RPBE ΔSCF on r2SCAN+rVV10 geometries run on (2×2)-O/Ru(0001) (0.25 ML, hcp hollow), surface Ru atom (bonded to O and 9 Ru, and to Cl of the adsorbate; 1.1 Å below the adsorbate-free surface's top heavy atom) beside intact adsorbed TiCl4, surface coverage 0.99 nm⁻² (remark: its lab check passed, but had no case like this; partly dissociated, with a bond stretched by over 18%; at best metastable, as a reacted form is lower; a bond of the surface opens) finished: BE(Ru 3d5/2) relative to the Fermi edge with single-line experimental calibration = 280.04 eV, Ru 3d5/2 CLS relative to the substrate component = 0.04 eV
r2SCAN ΔSCF on r2SCAN+rVV10 geometries run on clean (110)-oriented RuAl surface, surface Ru atom (bonded to 6 Al and 4 Ru, and to Cl of the adsorbate; level with the adsorbate-free surface's top heavy atom) beside intact adsorbed WOCl4, surface coverage 1.00 nm⁻² (remark: its lab check passed, but had no case like this; its calibration, in a metal, may not carry over; at best metastable, as a reacted form is lower) finished: BE(Ru 3d5/2) relative to the Fermi edge with single-line experimental calibration = 278.55 eV